Simulation summary

gaseous In(NHMe)3, name: tris(methylamido)indium
functional: binary-encounter-Bethe (BEB) theory on Hartree-Fock orbitals with an ωB97M-V threshold
remark: not checked against measurements
electron-impact ionization rate constant (Maxwellian EEDF, T_e = 2 eV): 8.7e-16 m³/s
electron-impact ionization rate constant (Maxwellian EEDF, T_e = 3 eV): 5.4e-15 m³/s
electron-impact ionization rate constant (Maxwellian EEDF, T_e = 5 eV): 2.9e-14 m³/s
electron-impact ionization rate constant (Maxwellian EEDF, T_e = 10 eV): 1.4e-13 m³/s